Simulation summary

Crystal, Space group, Case, Theory, Result
ordered In0.25Al0.75As, "P-43m, #215", "Pb atom occupying an In lattice site (Pb_In), ordered alloy", HSE06 hybrid DFT, nearest-neighbor Pb-As distance (charge state 0) 2.75 Å; lead displacement from the lattice site in the 0 charge state 0.01 Å; nearest-neighbor Pb-As distance (charge state -1) 2.81 Å; lead displacement from the lattice site in the -1 charge state 0.04 Å
luzonite-type Ga0.75Al0.25As, -, "Pb atom occupying an Al lattice site (Pb_Al), ordered alloy", HSE06 hybrid DFT, nearest-neighbor Pb-As distance (charge state +1) 2.64 Å; lead displacement from the lattice site in the +1 charge state 0.01 Å